Calculated properties

At the PBEsol ΔSCF on r²SCAN+rVV10 geometries level, a surface Pt atom (bonded to 2 H and 9 Pt; 0.1 Å above the adsorbate-free surface's top heavy atom; one of 3 alike) beside reacted trisilylamine (split into H3NSi3 (on Pt) and 6 × H (on Pt)) on pristine Pt(111) (at a coverage of 0.94/nm²) (remark: its lab check passed, but had no case like this; other products may be lower) shows a BE(Pt 4f7/2) relative to the Fermi edge with single-line experimental calibration of 71.27 eV and a Pt 4f7/2 relative binding energy (substrate line set to zero) of 0.21 eV.